Simulation summary

Within r²SCAN+rVV10, K2LiLuCl6 [R-3m] (remark: doubtful: it includes the strain energy of another functional's geometry) is found to have a formation enthalpy of -2.40 eV atom⁻¹.
Within GGA-PBEsol, V2HfCN2 [I4/mmm] is found to have a formation enthalpy of -1.03 eV atom⁻¹.
ordered GaSe0.75S0.25 [P3m1] was studied in PBE+D3(BJ), where its formation enthalpy equals -0.59 eV atom⁻¹.
Within PET-OMat-S (machine-learned potential), CoAgCu4 [Cm] is found to have a formation enthalpy of 0.19 eV atom⁻¹.
ordered RuSe1.5Te0.5 [P3m1] was studied in GGA-PBE (remark: doubtful: it includes the strain energy of another functional's geometry), where its formation enthalpy equals -0.08 eV atom⁻¹.
Within GGA-PBEsol, CdZn2Sc2O6 [R3m] is found to have a formation enthalpy of -2.30 eV atom⁻¹.
TaCr2MoCN3 [P3m1] was studied in r²SCAN (remark: doubtful: it includes the strain energy of another functional's geometry), where its formation enthalpy equals -0.43 eV atom⁻¹.
Within PBE+D3(BJ), Sn3GeO8 [Pmm2] (remark: doubtful: it includes the strain energy of another functional's geometry) is found to have a formation enthalpy of -1.52 eV atom⁻¹.
TiTa [Cmmm] was studied in SevenNet-l3i5 (machine-learned potential), where its formation enthalpy equals 0.02 eV atom⁻¹.
tungsten phosphide (WP) [P-6m2] was studied in GGA-PBE, where its formation enthalpy equals -0.43 eV atom⁻¹.
Within PET-OMAD-S (machine-learned potential), LiInBr2 [P4/mmm] is found to have a formation enthalpy of -1.01 eV atom⁻¹.
Within GGA-PBEsol, ordered W0.5Mo0.5N [P3m1] is found to have a formation enthalpy of -0.25 eV atom⁻¹.